Simulation summary

r2SCAN+rVV10 predicts that fülöppite (Pb₃Sb₈S₁₅) has a heat of formation of -0.41 eV per atom.